Simulation summary

crystal  symmetry  case  theory  remark  result  observed
hexagonal Cu2ScAlO4  P-6m2, #187  +1.5% (11-20) biaxial strain  MACE-MPA-0 (machine-learned potential)  -  strain energy per atom 4.977 meV per atom; average in-plane stress (tensile positive) 4.429 GPa  -
trigonal rubidium hexafluorogermanate  P-3m1, #164  -  GW (G₀W₀@PBE)  -  calculated energy band gap 10.02 eV  -
SnZrO3  P4mm  -  LDA  -  electron band mass 0.35 m_0  -
SnSi4C5  P3m1  +1% uniaxial strain along [1-100]  PBEsol  -  a-axis length 3.196 Å; lattice constant c 13.05 Å; calculated density 4.210 g/cm³; mean NN distance 1.904 Å; shortest bond length from Si to its first coordination sphere 1.846 Å; distance from Si to its farthest first-shell neighbor 1.946 Å  -
Ca2TiSnO6  Pmm2  -  PBE  -  direction-averaged hole mass m_h (harmonic mean) 1.634 m_0  -
VSnS4  Cmmm  at 0.5 GPa  PBEsol  -  mean density of states in a window of roughly ±0.2 eV centred on E_F 0.399 states/eV per atom; degree of spin polarisation around E_F 65.14 %; largest local spin magnetic moment μ_spin 1.075 μB  -
hexagonal titanium orthosilicate  P63mc, #186  -  rSCAN  doubtful  direction-averaged hole mass m_h (harmonic mean) 1.808 m_0  -
tetragonal divanadium pentoxide  I4/mmm, #139  -  r2SCAN  doubtful: it includes the strain energy of another functional's geometry  formation enthalpy -2.24 eV per atom  V2O5 (orthorhombic, Pmmn): formation enthalpy = -1558 kJ/mol, or -2.307 eV/atom (298 K)